Formula  Symmetry  Case  Functional  Remark  Result
amorphous InGaZnO4  -  Ga atom (bonded to 4 O; 2.77 Å from the defect) at an O vacancy (charge +2; the missing O was bonded to 1 In and 2 Ga; nearest metals In at 2.1 Å, Ga at 2.6 Å, Ga at 2.7 Å, Ga at 2.8 Å and Zn at 3.0 Å)  LAK on r2SCAN geometries  such values missed their lab check; a learned potential made the glass; includes a lasting rearrangement of the glass  ⁷¹Ga quadrupolar coupling constant C_Q 26.7 MHz
aqueous cleavage of the Ti-N bond of Ti(OOH)(OH)2-NHTi(OH)3 (a cluster model of titanium nitride in peroxide) by H3PO4  -  explicit solvation by 3 further H2O, 1 mol dm⁻³ etchant, mechanism in which the metal first coordinates the new ligand  ωB97M-V/SMD//B3LYP-D4  this method missed its lab check; includes the metal's uptake of water; the metal may hold too few waters; forms with a further bridge, which can be much lower, were left out  free energy of the pre-reaction complex with respect to the isolated reactants at 25 °C -13.0 kJ mol⁻¹; Gibbs free energy change at 25 °C from the separated reactants to transition state 1 (Ti-O bond-forming step) 24.9 kJ mol⁻¹; Gibbs free energy of the first intermediate (bond intact, new non-water ligand on the metal) relative to the separated reactants at 25 °C 11.6 kJ mol⁻¹; second-intermediate free energy referenced to the free reactants (bond not yet broken, entering group other than water bonded to the metal, 25 °C) -36.1 kJ mol⁻¹; ΔG(separated reactants → Ti-N cleavage TS3) at 25 °C -4.7 kJ mol⁻¹; Gibbs free energy change from the separated reactants to the product complex at 25 °C -81.6 kJ mol⁻¹
α-Al$_{2}$O$_{3}$  -  N substitutional on O adjacent to a H interstitial defect, most favourable atomic arrangement for each defect charge  r2SCAN meta-GGA  not checked against measurements  relaxation volume of the defect with charge +1, electron chemical potential at the VBM 4.6 Å³; relaxation volume in charge state +1 with the Fermi level at the conduction band minimum 12.6 Å³
W(110) (clean surface)  -  reaction MoO2(acac)2 → C10H13MoO6* + H* (by C-H scission; MoO2(acac)2 = bis(acetylacetonato)dioxomolybdenum) at a full inhibitor layer of aniline (bound by aniline → C6H6N* + ½ H2; 2.0 per nm²), less one molecule per cell,, 1.48 nm² supercell, gas pressure 10 Pa  transition-state theory on r2SCAN+rVV10  not checked against measurements; with estimated vibrations  Arrhenius E$_{a}$ of the reaction from the adsorbed state at 250 °C 0.25 eV; log₁₀ of the Arrhenius prefactor for the surface reaction starting from the adsorbed state, in s⁻¹, at 250 °C 13.1; log10 of the forward rate constant from the adsorbed state (s⁻¹) at 250 °C 10.6; common logarithm of the rate coefficient for the reverse process (per second) at 250 °C 4.1; lg of the reactive collision probability at the surface at 250 °C 0.0
the gas-phase dissociation WF(NH2) → W(NH2) + F  -  -  ωB97M-V//ωB97X-D3(BJ)  not checked against measurements; a ground state's spin is unsure  energy required to break the bond at T = 0 K 6.13 eV
HfCl$_{4}$ on hydroxylated SrO-terminated tetragonal SrTiO$_{3}$(001) with 3.3 μ2-OH (Sr–OH–Sr) and 3.3 lattice OH per nm²  -  molecular adsorption, coverage 0.83 nm⁻²  ωB97M-V//r2SCAN+rVV10  not checked against measurements; the real surface's reconstruction is left out; the surface is metastable, as it has a lower form; a bond of the surface opens  adsorption energy (negative if bound) -4.37 eV
rutile TiO$_{2}$  -  Pd substitutional on Ti  DD-RSH-CAM  a further charge may be stable; a lower state may be missing  q$_{min}$ (lowest stable charge state) -4 e
bare Ru(0001) slab  -  surface Ru atom (bonded to 9 Ru, and to Cl of the adsorbate; level with the adsorbate-free surface's top heavy atom; one of 3 alike) beside reacted BCl3 (split into BCl2 (on Ru) and Cl (on Ru)), adsorbed at an areal density of 0.99/nm²  RPBE ΔSCF on r2SCAN+rVV10 geometries  its lab check passed, but had no case like this; other products may be lower  E$_{B}$(Ru 3d5/2) (E$_{F}$ = 0, calibrated to one experimental line) 279.76 eV; Ru 3d5/2 core-level shift with respect to the substrate line -0.24 eV
α-cristobalite SiO2(101) with 4.9 single silanols per nm²  -  reaction O-Hf(NEtMe)3* + OH → O-Hf(NEtMe)2(NMeCHMe)* + H2O (hydrogen abstraction by a radical; following O-H* + Hf(NEtMe)4 → O-Hf(NEtMe)3* + HNEtMe; the grafted Hf is bonded to one O and one OH of the surface), 1.63 nm² cell  r2SCAN+rVV10  -  zero-point vibrational energy (ZPVE) correction to the reaction energy between separated reactants and separated products -0.01 eV
the reaction 2 AlH3(N(CH3)3)(g) + MoO2F2(g) → Mo(s) + 2 AlF(g) + 4/3 N(CH3)3(g) + 2 CO(g) + 6 H2(g) + 1/3 N2(g)  -  -  r2SCAN+rVV10//rev-vdW-DF2  this method missed its lab check, putting depositions too far uphill  reaction energy (electronic) 6.04 eV; ΔG at 200 °C with each gas at 1 bar -0.36 eV; ΔG at 300 °C with each gas at 1 bar -1.50 eV; ΔG at 400 °C with each gas at 1 bar -2.65 eV
substrate-free ZrO$_{2}$ film 8 cation layers thick, cut parallel to the (112) plane of the tetragonal P42/nmc crystal  -  indexing cell: 3.6 × 3.6 × 5.2 Å, supercell: 1×2, surfaces: bare  PBEsol on r2SCAN+rVV10 geometries  not checked against measurements; it may have no barrier to the lower form; only metastable  surface energy σ (mean of both faces) 1.55 J m⁻²; E − E(bulk monoclinic P21/c) 527.2 meV per cation; magnitude of the vacuum potential step across the slab 0.29 eV
bare Si(100), with buckled dimers (p(2×2))  -  I atom (bonded to Si) of intact adsorbed SiH2I2, coverage 0.85 per nm²  HSE06 ΔSCF on r2SCAN+rVV10 geometries  not checked against measurements; at best metastable, as a reacted form is lower  I 3d5/2 binding energy shift relative to I bonded to Si in gas-phase SiH$_{2}$I$_{2}$ -1.01 eV
self-trapped holes (peroxide, charge state +2) in amorphous In-Ga-O (In:Ga = 2:1)  -  charge +2, as a peroxide ion, with O bonded to In at 2.12 Å, In at 2.32 Å, and O bonded to In at 2.14 Å, In at 2.19 Å  r2SCAN meta-GGA  a learned potential made the glass  r(O–O) 1.477 angstrom; ω$_{max}$ of the defect (harmonic, host fixed) 877 1/cm; average net Bader charge on that O -0.69 e
beta-Si$_{3}$N$_{4}$  -  B substitutional on Si adjacent to a C substitutional on Si, charge 0, spin 1/2, about C1 symmetry, nucleus: Si with 4 N at 1.72 to 1.73 Å, 1.72 Å from the atom with the most spin, the lower in isotropic coupling's size of 2 such  r2SCAN on HSE06 geometries  -  N↑ − N↓ in the atom's Voronoi cell 0.007 electrons
Sr$_{3}$Li$_{2}$  P4$_{2}$/mnm, tetragonal  crystal structure from r2SCAN  HSE06 + Boltzmann transport with a constant mean free path  the same calculation in r2SCAN missed its lab check; the structure isn't fully relaxed; the mean Hall coefficient's sign depends on the scattering that is assumed  295 K ordinary Hall coeff. (low field, B along a, − for electrons, + for holes) 9.11 ×10⁻¹⁰ m³/C; ordinary weak-field Hall coefficient at 295 K with the field along the c axis (negative for electron-like carriers) -9.60 ×10⁻¹⁰ m³/C; ordinary Hall effect (OHE) coefficient averaged over orientations at 295 K (weak field, negative for electrons) 2.87 ×10⁻¹⁰ m³/C
amorphous Al4Ca  -  melt-quenched  r2SCAN on PBEsol geometries  a learned potential made the glass  N(E$_{F}$) 0.39 states/(eV atom); energy above the I4/mmm crystal 0.128 eV/atom
a free-standing (-101) film of 8 cation layers cut from monoclinic (P21/c) HfO2  -  at -1.5% biaxial strain, bare  HSE06 on r2SCAN+rVV10 geometries  not checked against measurements; the k-mesh can miss a band edge  ionisation energy I (mean of top and bottom faces) 7.37 eV; EA (average of both surfaces) 1.96 eV; calculated band-gap energy (counting any surface states) 5.41 eV
GaN (10-10) surface, otherwise clean  -  reaction In(CH3)2* → InCH3* + CH3* (decomposition of an adsorbed fragment; the group's CH3 moves to a surface Ga atom that is three or more bonds from its site, and its In atom bonds to a surface N atom that is two bonds from its site) at two bonded surface atoms (Ga-H and N-In(CH3)2), A = 1.32 nm² per surface cell  ωB97M-V//r2SCAN+rVV10  r2SCAN+rVV10 missed its lab check on barriers; the surface rearranged as it relaxed  energy barrier 0.17 eV; E$_{a}$,rev 0.36 eV
electron-impact ion-pair formation from gas-phase SiF$_{2}$ClI giving SiF$_{2}$I⁺ and Cl⁻  -  -  CCSD(T)//ωB97X-D3(BJ)  not checked against measurements  thermochemical onset at 0 K 9.34 eV
monoclinic β polymorph of Ga$_{2}$O$_{3}$ (C2/m) with Ga-site Lu doping (site fraction 8.33%, dopant density 3.2×10²¹/cm³)  -  neutral dopant in a periodic supercell, site coordinated by 6 O, undoped r2SCAN lattice parameters, without SOC  r2SCAN meta-GGA  not checked against measurements  ratio of doped to pristine conduction band velocity where E$_{F}$ would lie with one electron per dopant, corrected for the array's zone folding 0.99; conduction-band unfolding weight at the nominal Fermi energy for one electron per impurity 92 %; lutetium admixture in the conduction band at the level reached if each dopant gave one electron 1.9 %; host CB weight on the substitution site before doping (at E$_{F}$ for one electron per dopant) 4.0 %
Ti-doped polar orthorhombic Hf$_{0.5}$Zr$_{0.5}$O$_{2}$ (Pca2₁) with Ti on 18.8% of cation sites  -  fully relaxed, one Hf$_{13}$Zr$_{13}$Ti$_{6}$O$_{64}$ SQS, lowest unconstrained polarization switching pathway found for 32 f.u.  HSE06 on r2SCAN+rVV10 geometries  -  calculated band-gap energy (at the transition state) 4.67 eV
AlRu  Pm-3m, cubic  freestanding 0.63 nm thick membrane with (110) surface orientation, made, 3-atomic-layer slab, ordered N adsorption on the top side at a coverage of 7.9 × 10¹⁴ atoms/cm²  RPBE on rescaled r2SCAN geometries  not checked against measurements  surface binding energy per adsorbed N atom with respect to ½ N$_{2}$ (negative if favourable, not ZPE-corrected) 0.19 eV
Hf substituting for one Al atom in the outermost atomic layer of Al-terminated Al$_{3}$Ta(110)  -  -  r2SCAN+rVV10 on rescaled rev-vdW-DF2 geometries  the same calculation in rev-vdW-DF2 missed its lab check on pure metals  reaction energy ΔE for host + Hf(s) → Hf-substituted host + Al(s) 1.43 eV; solute segregation energy (zero at the corresponding site 5.3 Å deep, negative where this site is more stable) 0.06 eV
CO$_{2}$* on Al/Co-terminated CoAl(110)  -  -  rev-vdW-DF2  -  change in zero-point energy upon adsorption -0.02 eV; q$_{ads}$ (Bader) -1.56 e; work-function difference between the surface with and without the adsorbate, one adsorbate per 0.91 nm² 0.41 eV; harmonic ν$_{max}$ of the adsorbate 1243 1/cm